Calculated properties

## Mg31Ti8SnN32 (P1, #1)
r2SCANh results
V/N: 11.9 Å³ per atom

## La2MgSiN4 (P2_1/m, #11)
r2SCAN+rVV10 results
shear modulus μ: 45 GPa
Young's modulus E: 122 GPa

## Mg3Co2Ga7 (C2/c), (11-1) surface, no spin
DFT (r2SCAN) results
workfunction: 3.68 eV

## Ca2SiO4 (Pna21)
hybrid DFT (HSE06) results
calculated band gap: 6.09 eV

## Be3B7N7Te3 (P-3, #147)
DFT (r2SCAN) results
E_f: -1.07 eV atom⁻¹

## LiAl2SiB3O10 (P-1, #2)
DFT (r2SCAN) results
E_f: -2.78 eV atom⁻¹

## LiAg24Ca7F48 (Cm, #8)
hybrid DFT (HSE06) results
calculated band gap: 0.53 eV

## BaB4N5H (P2_1/c, #14)
DFT (r2SCAN) results
V/N: 12.9 Å³ per atom

## NbSiP (Pnma, #62)
DFT (r2SCAN) results
V/N: 15.1 Å³ per atom

## Na9Li3BiNb3O16(02-21) surface (R3m, #160)
DFT (r2SCAN) results
E_surf: 0.51 J/m^2

## PbMg2ZrO6 (R-3, #148)
DFT (r2SCAN) results
shear modulus μ: 72 GPa
Young's modulus E: 185 GPa

## Ba4AcIn2SnO10 (P4/mmm, #123)
DFT (r2SCAN) results
density ρ: 6.96 g/cm³
decomposition energy ΔEd (compound minus competing phases): 44 meV atom⁻¹
E_coh: 5.20 eV atom⁻¹
DOS at the Fermi level: 0.09 per eV per atom

## Mg4CoIr6P6 (Im-3m, #229)
DFT (r2SCAN) results
density ρ: 10.06 g/cm³
decomposition energy ΔEd (compound minus competing phases): 55 meV atom⁻¹
E_coh: 5.03 eV atom⁻¹
DOS at the Fermi level: 0.22 per eV per atom

## Mo4PtGaN2(001) surface (P2/m, #10)
DFT (r2SCAN) results
workfunction: 4.71 eV

## Ca4Al2As2Se3 (R-3m, #166)
DFT (r2SCAN) results
E_f: -1.63 eV atom⁻¹

## Ga2Cr5S8 (C2/m, #12)
DFT (r2SCAN) results
K0: 58 GPa

## WPt8Cu (I4/mmm, #139)
DFT (r2SCAN) results
K0: 264 GPa

## Gd8Si4O19 (P1)
DFT (r2SCAN) results
density ρ: 6.73 g/cm³
decomposition energy ΔEd (compound minus competing phases): 23 meV atom⁻¹
E_coh: 6.88 eV atom⁻¹

## Hf3OTe2 (Immm, #71), spin-paired calculation
r2SCAN+rVV10 results
V/N: 21.5 Å³ per atom

## HfCu6Ga2Al2Ge2 (Immm, #71)
DFT-PBEsol results
magnetic moment per atom: 0.00 μ_B/atom

## NbMo6Se8 (P1, #1)
DFT-PBEsol results
E_f: -0.54 eV atom⁻¹

## Mn2NbGa (Fm-3m)
OFR2 results
highest magnetic moment on any atom: 1.23 Bohr magnetons
Js: 0.44 T
magnitude of the spin polarisation P at the Fermi energy: 100 %
E(lowest non-FM order) − E(FM): 51 meV per magnetic atom

## V5TcNi2 (P-4m2)
DFT (r2SCAN) results
density ρ: 7.75 g/cm³
decomposition energy ΔEd (compound minus competing phases): 59 meV atom⁻¹
E_coh: 5.07 eV atom⁻¹
DOS at the Fermi level: 1.03 per eV per atom

## MgIr3Ge2(212) surface (Pnma, #62)
DFT (r2SCAN) results
E_surf: 1.50 J/m^2